{"compound": "MgAg2SnS4", "space_group": "I222, #23", "method": "PET-OMAD-S (machine-learned potential)", "G_Hill [GPa]": 14.16, "Young's modulus (Voigt–Reuss–Hill average) [GPa]": 36.64, "ν_H": 0.294, "longitudinal wave speed c_L in a polycrystal [km/s]": 3.245, "polycrystalline transverse sound velocity [km/s]": 1.753, "elastic Debye temperature θ_D [K]": 208.1}
{"compound": "VPtAl", "space_group": "P6_3/mmc, #194", "method": "MACE-MPA-0 (machine-learned potential)", "G_Hill [GPa]": 35.94, "Young's modulus (Voigt–Reuss–Hill average) [GPa]": 100.1, "elastic modulus C11 [GPa]": 257.1, "elastic modulus C12 [GPa]": 166.3, "elastic modulus C13 [GPa]": 81.61, "elastic modulus C33 [GPa]": 243.6}